First-principles data

| crystal | space group | method | result |
|---|---|---|---|
| Ba₂Ag₃In₆ | P6̄2m, hexagonal | r2SCAN | bare Drude plasma energy 3.02 eV; lowest bare plasma energy over all polarisations 2.34 eV; lowest plasmon energy ħω_pl 10.33 eV; plasmonic figure of merit −ε′/ε″ at 633 nm 0.34; fraction of incident sunlight absorbed by an opaque specimen 37 %; light transmittance τv of a 10 nm layer 25 % |
| V₄Al₃ | I4/mmm, tetragonal | r2SCAN | average QTAIM charge of V 0.03 e; average QTAIM charge of Al -0.04 e |